Simulation summary

We ran PBE on Pt2PbSi (Pmc21) and found that its energy of formation is -0.28 eV/atom.
When Ba2FeSnO6 (Pmmm, orthorhombic) is calculated with PBE, the energy of formation is -2.08 eV/atom.